Simulation summary

interstitial F in a stack of amorphous HfO$_{2}$ between TiN(001) electrodes with 5.2 extra O per nm², interface 1, 2.5 Å from the electrode's surface plane, 8.6×10¹³ /cm² / r2SCAN (remark: one site in one model; includes a wider rearrangement of the stack; only its sign was checked against measurements) / shift of the electron barrier (positive if the effective work function rises): 0.03 eV
Al replacing Ta in the TaN(001) / a-HfO$_{2}$ / TaN(001) stack, outermost electrode layer at interface 1, site coordinated by 5 N + 1 O, 8.0×10¹³ cm⁻² / LAK (remark: one site in one model; only its sign was checked against measurements) / shift of the electron barrier (positive if the effective work function rises): -0.05 eV